Calculated properties

Ca$_{2}$PtZn$_{7}$ (#115) by r2SCAN meta-GGA → maximum ρλ over the transport axes 27.0 ×10⁻¹⁶ Ω m²
PuSe$_{2}$ (#129) by r2SCAN meta-GGA → maximum ρλ over the transport axes 530 ×10⁻¹⁶ Ω m², degree of spin polarization of the current -45 %
HfZrCo (#70) by r2SCAN meta-GGA → maximum ρλ over the transport axes 23.7 ×10⁻¹⁶ Ω m²
ScPtZn$_{4}$ (#191) by r2SCAN meta-GGA → maximum ρλ over the transport axes 13.1 ×10⁻¹⁶ Ω m²
Ti$_{2}$RhAl$_{3}$ (#194) by r2SCAN meta-GGA → maximum ρλ over the transport axes 30.3 ×10⁻¹⁶ Ω m², degree of spin polarization of the current 21 %
Sr$_{2}$Pd$_{3}$ (#64) by r2SCAN meta-GGA → maximum ρλ over the transport axes 41.2 ×10⁻¹⁶ Ω m²
La$_{3}$CoIn (#167) by r2SCAN meta-GGA → maximum ρλ over the transport axes 16.5 ×10⁻¹⁶ Ω m²
CeCr$_{2}$IO$_{8}$ (#65) by r2SCAN meta-GGA → maximum ρλ over the transport axes 597 ×10⁻¹⁶ Ω m²
LaNiRhB2C (I-4m2) by r2SCAN meta-GGA → maximum ρλ over the transport axes 25.0 ×10⁻¹⁶ Ω m²
W$_{5}$NiIr$_{6}$ (#71) by r2SCAN meta-GGA → maximum ρλ over the transport axes 21.8 ×10⁻¹⁶ Ω m²
Ta4Ir5In (Pmmm) by r2SCAN meta-GGA → maximum ρλ over the transport axes 35.6 ×10⁻¹⁶ Ω m²
CuGaSe$_{2}$ (#156) by r2SCAN meta-GGA → maximum ρλ over the transport axes 204 ×10⁻¹⁶ Ω m²
La$_{2}$Pd$_{3}$Si$_{2}$ (#12) by r2SCAN meta-GGA → maximum ρλ over the transport axes 29.5 ×10⁻¹⁶ Ω m²
Ti$_{5}$GaAl$_{2}$ (#139) by r2SCAN meta-GGA → maximum ρλ over the transport axes 24.6 ×10⁻¹⁶ Ω m²
PbCl$_{3}$F$_{4}$ (#2) by r2SCAN+rVV10 → maximum ρλ over the transport axes 606 ×10⁻¹⁶ Ω m²
Nb$_{2}$CuC MAX phase by r2SCAN meta-GGA → maximum ρλ over the transport axes 12.6 ×10⁻¹⁶ Ω m²